r²SCAN+rVV10 predicts that a free-standing (111) film of 5 cation layers cut from polar orthorhombic (Pca21) Hf0.5Zr0.5O2 (polar axis c, Hf and Zr in alternate planes, with 4 × (O replaced by 2 F) on each face per 45 Å² cell) (remark: not checked against measurements) has a Δd_1,2/d_bulk (cation layers counted from the positive-polarization face) of 8.4 %, a Δd_3,4/d_bulk (cation layers counted from the positive-polarization face) of 0.9 % and a Δd_4,5/d_bulk (cation layers counted from the positive-polarization face) of 15.9 %. r²SCAN+rVV10 gives a vacuum-separated HfO₂ (010) slab containing 6 cation planes and constructed from the nonpolar orthorhombic structure (space group Pbcn) (hkl in the 4.9 × 5.7 × 5.2 Å cell setting, 1 H₂O/25 Å² adsorbed on each face) (remark: not checked against measurements; it may have no barrier to the lower form; only metastable) a relative change in interlayer spacing from the bulk value for cation layers 1 and 2 (layer 1 at the surface, mean of the two faces) of -1.1 %, a relative change in interlayer spacing from the bulk value for cation layers 2 and 3 (layer 1 at the surface, mean of the two faces) of -0.2 % and a relative change in interlayer spacing from the bulk value for cation layers 3 and 4 (layer 1 at the surface, mean of the two faces) of -0.2 %. r²SCAN+rVV10 predicts that an unsupported (010) thin film of β-phase (C2/m) Ga₂O₃ with a thickness of 12 cation layers (12.2 x 3.0 x 5.8 Å reference cell for hkl, uncovered surfaces) (remark: this method missed its lab check) has a relative change in interlayer spacing from the bulk value for cation layers 1 and 2 (layer 1 at the surface, mean of the two faces) of 14.4 %, a relative change in interlayer spacing from the bulk value for cation layers 2 and 3 (layer 1 at the surface, mean of the two faces) of -3.1 %, a relative change in interlayer spacing from the bulk value for cation layers 3 and 4 (layer 1 at the surface, mean of the two faces) of 1.9 %, a relative change in interlayer spacing from the bulk value for cation layers 4 and 5 (layer 1 at the surface, mean of the two faces) of -1.1 %, a relative change in interlayer spacing from the bulk value for cation layers 5 and 6 (layer 1 at the surface, mean of the two faces) of 0.6 % and a relative change in interlayer spacing from the bulk value for cation layers 6 and 7 (layer 1 at the surface, mean of the two faces) of -0.7 %. r²SCAN+rVV10 predicts that a free-standing (001) film of 6 cation layers cut from α-PbO2-type (Pbcn) GeO2 (indexed on a 4.3 × 5.3 × 4.8 Å cell, 2×1 cell, with 5 H2O taken up on each face per 46 Å² cell) (remark: not checked against measurements) has a relative change in interlayer spacing from the bulk value for cation layers 1 and 2 (layer 1 at the surface, mean of the two faces) of 1.3 %, a relative change in interlayer spacing from the bulk value for cation layers 2 and 3 (layer 1 at the surface, mean of the two faces) of -0.2 % and a relative change in interlayer spacing from the bulk value for cation layers 3 and 4 (layer 1 at the surface, mean of the two faces) of 0.1 %. r²SCAN+rVV10 gives a free-standing (10-11) film of 6 cation layers cut from hexagonal (P-3m1) La2O3 (indexed on a 3.9 × 3.9 × 6.1 Å cell, 2×1 cell, with 5 H2O taken up on each face per 55 Å² cell) (remark: not checked against measurements) a relative change in interlayer spacing from the bulk value for cation layers 1 and 2 (layer 1 at the surface, mean of the two faces) of 5.5 %, a relative change in interlayer spacing from the bulk value for cation layers 2 and 3 (layer 1 at the surface, mean of the two faces) of -1.2 % and a relative change in interlayer spacing from the bulk value for cation layers 3 and 4 (layer 1 at the surface, mean of the two faces) of 1.1 %.